First-principles data

r2SCAN run on MgCu₂GeSe₄ (I4̄2m), -1.5% uniaxial strain along [001] finished: average lateral strain = 0.559 %
PBEsol run on EuAgSeF (P4/nmm), +1% uniaxial strain along [110] finished: average lateral strain = -0.342 %